PBEsol on HSE06 geometries predicts that a Fe interstitial (Fe_i) in alpha-alumina (charge +3, spin 1/2, about Ci symmetry, nucleus: Al with 6 O at 1.80 to 1.97 Å and 1 Fe at 2.27 Å, 2.27 Å from the atom with the most spin, mean of 2 alike) (remark: the isotropic part lacks core polarization) has an isotropic ²⁷Al HFCC of -4.53 MHz and a ²⁷Al anisotropic hyperfine constant b (A∥ = a + 2b) of 1.18 MHz.